| Formula | Space group | Case | Method | Result |
|---|---|---|---|---|
| Ba2 Br1 P7 | P21/m, no. 11 | I_{Br} defect, site fraction 1/4 | hybrid DFT (HSE06) | theoretical width of the largest electronic gap close to E_F 2.383 eV; theoretical energy gap between occupied and unoccupied states 2.383 eV |
| Cl1 I1 Pb1 | P3m1, no. 156 | two-dimensional structure, layer number N = 1 | hybrid DFT (HSE06) | theoretical band gap E_g 3.79 eV |